C13H16N4O2 in P-1 / r²SCAN+rVV10 / energy above hull: 127 meV/atom / cohesive energy: 4.87 eV/atom / density: 1.43 g/cm³
hexagonal BaSr2Au6 in P6/mmm, hexagonal / HSE / computed band gap: 0.00 eV